Simulation summary

crystal  space group  case  theory  remark  result
Ti4FeS8  F-43m  -  r²SCAN  -  D(E) averaged from about 0.4 eV below to about 0.4 eV above E_F 0.553 states/eV per atom; spin polarization P close to the Fermi level -61.45 %; largest local magnetic moment (spin contribution) 3.056 μ_B
Sc2BiAlO6  P-6m2  -  mBJ  doubtful  electron effective mass m* 2.80 m0
SnPt3S2Se6  -  ultrathin sheet, -0.8% uniaxial strain along the shortest lattice vector  GGA-PBE  -  ΔE vs. the undeformed cell 0.606 meV atom⁻¹; in-plane uniaxial stress (+ tensile, − compressive) -0.582 N/m
HfTi3O8  C2/m  +2.4% shear strain between [001] and [010]  r²SCAN  -  calculated smallest valence-to-conduction band gap at the same k-point 2.333 eV